Simulation summary

Within B2GP-PLYP-D3(BJ)//ωB97X-D3(BJ), the gas-phase dissociative electron attachment e⁻ + Ta(O)H(OiPr)2 → TaH(OiPr)2⁻ + O (remark: not checked against measurements; spin-contaminated) is found to have a thermochemical threshold energy at 0 K of 8.51 eV. the gas-phase ligand exchange SiBr4 + SiH3N(CH3)2 → SiBr3N(CH3)2 + SiH3Br was studied in r²SCAN-D4//ωB97X-D3(BJ) (remark: not checked against measurements; part of the path wasn't followed, so the barrier may be higher), where its activation enthalpy at 298 K (from separated reactants, singlet path) equals 76.7 kJ/mol. The S–vacancy complex (SN–VN) in aluminium nitride (minimum-energy geometry along the jump path) was studied in HSE (remark: the pair may not be bound; a rival form or path lies close; not checked against measurements), where its relaxation volume (charge +2, Fermi level at the valence band top) equals 11.4 Å³ and its relaxation volume (charge +2, Fermi level at the conduction band bottom) equals 25.4 Å³. B2 OsAl was studied in RPBE, where its lattice constant a equals 3.033 Å. As measured, it has a = 3 Å (CsCl type, 298 K).